Simulation summary

r2SCAN ΔSCF on r2SCAN+rVV10 geometries predicts that a C atom (in CO; bonded to O, and to 3 W of the surface) of the adsorbed product of the step Ru(dmbd)(CO)3 → Ru(dmbd)(CO)2* + CO* (dmbd = 2,3-dimethylbutadiene) on clean W(110) (areal coverage of 0.88 per square nanometer) (remark: its lab check passed, but had no case like this; the product may have lower forms) has an EB(C 1s) (EF = 0, calibrated to one experimental line) of 284.75 eV.